First-principles data

ZnMg3Ge4O12 (C2) | r²SCAN | average distance between Mg and its 6 nearest neighbours 2.099 Å | average distance between Zn and its 6 nearest neighbours 2.103 Å
CdMg2C3N6 (C2/m) | r²SCAN | average distance between Mg and its 6 nearest neighbours 2.204 Å | average distance between Cd and its 6 nearest neighbours 2.367 Å
Mg2HfZrN4 (P2/m) | HSE06 | average distance between Mg and its 6 nearest neighbours 2.283 Å